Simulation summary

When YSi (#63) (Y excess of 0.2 at.%) is calculated with r2SCAN + dilute-defect thermodynamics (remark: this method missed its lab check on diffusion in compounds), the effective activation energy for diffusion via Y interstitials along the b axis at 300 °C (formation + migration) is 6.26 eV.